Simulation summary

## Pb$_{5}$Sn$_{3}$Rh$_{4}$ (P$\bar{4}$3m)
LAK results
remark: doubtful
energy of mixing from RhSn2 and RhPb2 in the Fm-3m structure: 32.41 meV/atom